Crystal	Space group	Case	Functional	Result
Nb3HfCN3	Pm-3m, no. 221	-	r2SCAN	bulk modulus 313 GPa
Na2InGaS4	I-4	on the lattice of Na2InGaSe4	WC	computed smallest direct gap 1.838 eV
In4SSeTe4	Pm	on the lattice of Sb4SSeTe4	HISS	computed smallest direct gap 0.652 eV
BeZnGe2N4	I-4	-	BEEF-vdW	volume 10.6 Å³ per atom